When TlCa₁₂Bi₇Ge₁₂O₄₈ (space group R3̄) is calculated with r2SCANh, the net magnetic moment is 0.00 μB per atom.

When La₂Pt₄B (space group C2/m) is calculated with r2SCAN, the net magnetic moment is 0.00 μB per atom.

When NdMg2Ag (space group Fm-3m) is calculated with r2SCAN (remark: 4f moments left out), the net magnetic moment is 0.00 μB per atom.

When GdAg₃Se₃ (space group R3̄) is calculated with r2SCAN, the net magnetic moment is 0.00 μB per atom.